DFT results

hexagonal CdSe by HSE06@PBE => computed widest gap near the Fermi level 1.532 eV, computed gap between filled and empty levels 1.532 eV [observed: band gap 1.74 eV (hexagonal)]
Mg2CdZnS4 in R-3m, Cl substituting for S (next to 3 Cd and 3 Mg), 6.25% Cl by rSCAN => computed widest gap near the Fermi level 1.828 eV, computed gap between filled and empty levels 0.000 eV